zincite (zinc oxide), vacant Zn site paired with a Cu atom occupying a Zn lattice site, charge -2, spin 1/2, about Cs symmetry, nucleus: Zn with 4 O at 1.94 to 1.97 Å, 3.29 Å from the atom with the most spin / DD-PBE0 on HSE06 geometries / ⁶⁷Zn quadrupolar coupling constant CQ: -1.51 MHz / N↑ − N↓ in the atom's Voronoi cell: 0.000 electrons
InGaZnO4 (P2/m), Os on Ga's site, Ga and Zn ordered in rows, charge +3, spin 1, about Cs symmetry, nucleus: Zn with 4 O at 1.91 to 2.10 Å, 3.32 Å from the atom with the most spin, mean of 2 alike / r2SCAN on HSE06 geometries / ⁶⁷Zn quadrupolar coupling constant CQ: 19.3 MHz / N↑ − N↓ in the atom's Voronoi cell: 0.007 electrons